Simulation summary

r2SCAN gives an In atom (neighbours O at 2.17, 2.23, 2.23, 2.26, 2.27, 2.28 and 2.42 Å; nearest metal Ga at 3.07 Å; 4.16 Å from the defect) at an O vacancy (charge +1; the missing O was bonded to 1 In, 1 Ga and 1 Zn; nearest metals Zn at 1.8 Å, In at 1.9 Å, Ga at 2.4 Å, Zn at 3.0 Å and In at 3.3 Å) in amorphous In-Ga-Zn oxide (In:Ga:Zn = 2:1:2) (remark: not checked against measurements; a learned potential made the glass; this method's Ga and In couplings were 30 to 70% too small in two measured radicals; the isotropic part lacks core polarization; this form is never the stable one in HSE06) an isotropic hyperfine constant A_iso of ¹¹⁵In of 57.8 MHz, a principal ¹¹⁵In hyperfine coupling constant of least magnitude of 56.5 MHz, a principal ¹¹⁵In hyperfine coupling constant of intermediate magnitude of 56.7 MHz and a principal ¹¹⁵In hyperfine coupling constant of greatest magnitude of 60.2 MHz.
a mean-field microkinetic model on r2SCAN+rVV10//rev-vdW-DF2 (worse than guessing on published processes) gives thermal atomic layer deposition of Ir on Ir(111) from IrCl(CO)3 and (CH3)3CNH2, with IrCl(CO)3 dosed first (doses: 10 Pa for 2 s then 100 Pa for 10 s, with 5 s purges) (remark: this model missed its lab check; the model has no sink for the precursor's carbon, so any that stays limits growth; unlimited, CVD-like growth from an endless supply of gas; growth may be false, as it's under a layer whose volatility is assumed) a net GPC (Ir, 300 °C) of 3.3 atoms/nm².
optB88-vdW//rev-vdW-DF2 gives Co(cyclo[CCHCHCHCH])(CO)2 adsorbed on Si-terminated CoSi2(111) precovered with 1.3 Co(Cp) per nm² (1.49 nm² cell) (remark: the same calculation in rev-vdW-DF2 missed its lab check on clean surfaces) a ΔE_form (ref. Co(s), CH4(g), H2O(g), H2(g)) of 8.46 eV.
optB88-vdW//r2SCAN+rVV10 gives the reaction phenol → OPh* + H* (by O-H scission, opening one of the surface's Si-N bonds) on a-Si3N4 with 4.3 NH2/nm² and 4.3 NH/nm² (1.16 nm² cell) (remark: not checked against measurements; its edge-sharing tetrahedra may be unusually reactive; one patch of a glass that a learned potential made; the slab has a lower form) an energy change of reaction from isolated reactants to adsorbed products of -1.52 eV.
r2SCAN gives LuNiSn in No. 62 (r2SCAN structure, axes b < a < c) an average carrier speed at the Fermi level of 5.22 ×10⁵ m/s.
ωB97M-V/SMD//B3LYP-D4 with no outer waters and a literature proton hydration energy predicts that the aqueous half-reaction [CeF(H2O)7]³⁺ + e⁻ ⇌ [CeF(H2O)7]²⁺ (remark: this method missed its lab check; the method's mean absolute error on like measurements is 0.49 V) has a standard reduction potential vs. SHE of 2.32 V.
ωB97X-D3(BJ) gives the gas-phase reaction of Ru(CH2CHCHCH2)(CO)2 with SiH2Cl2 giving the oxidative-addition product Ru(CH2CHCHCH2)(SiH2Cl)Cl(CO)2 a 298 K reaction entropy at 1 bar of -184.7 J/(mol K) and a zero-point energy correction to the reaction enthalpy of 7.0 kJ mol⁻¹.
HSE06 gives tetragonal (P42/nmc) HfO2 with Si on 9.38% of the cation sites (stress-free, one quasi-random Hf29Si3O64 cell) (remark: not checked against measurements; the tetragonal cell is distorted, and is tetragonal only on average) a calculated band gap Eg (counting any defect levels) of 6.2 eV.
optB88-vdW//rev-vdW-DF2 gives MoNI3 adsorbed on Mo/N-terminated β-Mo2N(001) (remark: the same calculation in rev-vdW-DF2 missed its lab check; the program warned about an electronic state; some starts fell apart, so it may be short-lived) a ΔE_form (ref. Mo(s), HI(g), NH3(g), H2(g)) of -6.12 eV.
PBE0-D3(BJ)//ωB97X-D3(BJ) predicts that the gas-phase dissociation SiCpMe2 → SiMe2 + Cp (remark: not checked against measurements) has a bond strength (BDE, 0 K) of 2.16 eV.
HSE06 on r2SCAN geometries gives an O atom (bonded to 2 In and 1 Ga; 3.44 Å from the defect) at an O vacancy holding two H (charge +2; as one H on metal and a hydroxyl; the missing O was bonded to 3 In; nearest metals In at 1.8 Å, In at 2.3 Å, In at 2.3 Å, In at 3.2 Å and In at 3.6 Å) in amorphous 10:1:1 indium-gallium-zinc oxide (remark: such values missed their lab check; a learned potential made the glass) an oxygen-17 quadrupolar coupling C_Q of 6.27 MHz.
RPBE//rev-vdW-DF2 gives SiF2* ⟶ SiF* + F* at the Si-terminated (011) facet of RhSi (MnP structure type, lattice constants b < a < c) (remark: not checked against measurements) a reaction energy with each species adsorbed separately of -0.07 eV.
r2SCAN+rVV10//rev-vdW-DF2 predicts that CCN on Ru(10-15) (remark: the same calculation in rev-vdW-DF2 missed its lab check) has a ΔE_form with CH4, NH3 and H2 gases as the energy reference of 2.81 eV.
TASK on r2SCAN geometries predicts that Ia-3 In2O3 containing 1.9×10²¹ Sn atoms/cm³ in place of 6.25% of the In atoms (periodic array of neutral dopants, site beside 6 O, at the undoped r2SCAN lattice, site symmetry -3, no spin-orbit coupling) (remark: the same calculation in HSE06 missed its lab check; another form is close in energy, and other methods may prefer it) has a calculated ΔEg (undoped host, same electron density, jellium background) of -0.098 eV, an optical band gap widening (undoped host, same electron concentration, jellium background) of 1.543 eV, an optical effective mass for the same electron doping modelled by a uniform neutralising background instead of dopants of 0.458 m_e and an unscreened plasma energy ħω_p of the undoped host at the same electron density in jellium of 2.40 eV.
harmonic transition-state theory on rev-vdW-DF2 predicts that the reaction MoO2Br2* + BH2* → MoO2Br* + BH2Br* on Mo(110) (remark: this method missed its lab check on barriers) has a log₁₀(k1/s⁻¹), forward step, per site with θ = 1 for each adsorbed reactant, T = 200 °C of 1.4, a log₁₀(k1/s⁻¹), forward step, per site with θ = 1 for each adsorbed reactant, T = 300 °C of 3.4, a log₁₀(k1/s⁻¹), forward step, per site with θ = 1 for each adsorbed reactant, T = 400 °C of 4.8 and a log10 of the reverse rate constant in s⁻¹ at 300 °C, per site at unit coverages of 11.2.
PBEsol predicts that Re_6/α-Al2O3(0001) (clean surface) (lowest form found, unreacted with the surface) (remark: the same calculation in r2SCAN+rVV10 missed its lab check; the flat form isn't level) has an energy gain per atom on clustering of isolated adatoms (positive if clustering is favorable) of 4.42 eV, an E_(N−1) + E1 − EN (adsorbed clusters and isolated adatom) of 5.84 eV, a formation energy per atom relative to the bulk metal of 2.88 eV, a binding energy per atom relative to free atoms (positive = bound) of 5.91 eV, an E_4 + E_2 − EN (adsorbed clusters, N the total number of atoms) of 5.98 eV and an E_3 + E_3 − EN (adsorbed clusters, N the total number of atoms) of 6.61 eV.
optB88-vdW//r2SCAN+rVV10 gives HfCl4 adsorbed on a full inhibitor layer of butylphosphonic acid (bound by BuPO3H2 + OH* → PC4H10O3* + H2O; 4.7 per nm²), less one molecule per cell, on amorphous Ta2O5 surface bearing 4.7 OH groups per nm² (1.27 nm² cell) (remark: not checked against measurements; includes a rearrangement of the surface; one patch of a glass that a learned potential made; the reference layer relaxed to a lower form; the slab has a lower form) an adsorption energy for molecular (undissociated) adsorption, negative if favorable of -1.65 eV.
rev-vdW-DF2//r2SCAN+rVV10 gives the reaction Hf* + 4 Cl* + 4 Hacac(g) → Hf vacancy + Hf(acac)4(g) + 4 HCl(g) at a top Hf atom (originally bonded to 4 O and 3 Cl) on chlorinated m-HfO2(-111) with 9.2 Cl/nm² (1.31 nm² cell) (remark: r2SCAN+rVV10 missed its lab check on which materials etch; includes the strain of a crowded layer; may include a rearrangement of the surface) an overall ΔE per removed atom of 0.30 eV.
r2SCAN+rVV10 gives orthorhombic antipolar ZrO2 (space group No. 61, Pbca) containing gallium on 12.5% and tantalum on 12.5% of its cation sites (stress-free, one quasi-random Zr24Ga4Ta4O64 cell) a Ga effective coordination number of 5.6, an average bond length lav of Ga of 2.037 Å, a Zr effective coordination number of 6.8, an average bond length lav of Zr of 2.142 Å, a Ta effective coordination number of 6.7 and an average bond length lav of Ta of 2.045 Å.
transition-state theory on rev-vdW-DF2//r2SCAN+rVV10 gives the etch step (*O)3SiF + CF2(g) → (*O)2SiF-CF2-*O (CF2 inserting into the Si-O back bond) on α-cristobalite SiO2(101) surface with a coverage of 4.9 F/nm² (1.63 nm² cell) (remark: r2SCAN+rVV10 missed its lab check on barriers) a log₁₀[r(1 Torr, 25 °C)/s⁻¹] for reaction from the gas phase (r per free site) of -5.1, a log₁₀[r(1 Torr, 250 °C)/s⁻¹] for reaction from the gas phase (r per free site) of -2.5, a log₁₀[r(1 Torr, 600 °C)/s⁻¹] for reaction from the gas phase (r per free site) of -1.0, a log10(k/s⁻¹) for barrier crossing from the adsorbed state at 25 °C of 2.1 and a log10(k/s⁻¹) for barrier crossing from the adsorbed state at 250 °C of 5.6.
RPBE on r2SCAN+rVV10 geometries gives one Li atom on free-standing monolayer 1H-MoS2 with two S vacancies, one in each face and as close as they can be, at 4% biaxial tension (remark: the same calculation in r2SCAN+rVV10 missed its lab check) a maximum binding energy over all sites, relative to the free atom (positive = bound) of 2.44 eV, an energy at the penetration transition state, referenced to the free atom of 0.33 eV, an energy at the most stable site relative to an adatom on the pristine sheet of -0.44 eV and a transition-state energy for passing through the sheet, relative to an adatom on the pristine sheet of 2.34 eV.
PBE0-D3(BJ)//ωB97X-D3(BJ) predicts that the gas-phase ion-pair formation e⁻ + SiF3(OAc) → SiF3⁻ + OAc⁺ (rearranged) + e⁻ (remark: not checked against measurements) has a thermodynamic threshold energy at 0 K of 10.65 eV.
optB88-vdW//rev-vdW-DF2 gives adsorbed layer of C atoms on W(110) (1.14 nm² cell) an E_form per adsorbate (mean, 0.9 nm⁻², reference states CH4(g), H2(g)) of 0.80 eV and an E_form per adsorbate (mean, 3.5 nm⁻², reference states CH4(g), H2(g)) of 0.76 eV.
PBEsol on rescaled r2SCAN geometries predicts that H bound to a monovacancy in Au in No. 225 (vacancies in equilibrium, under 1 bar of H2, if no compound forms) (remark: not checked against measurements) has a log₁₀ ceq (dissolved H atoms per host atom, T = 100 °C) of -15.6, a log₁₀ ceq (dissolved H atoms per host atom, T = 400 °C) of -9.7 and a log₁₀ ceq (dissolved H atoms per host atom, T = 800 °C) of -7.0.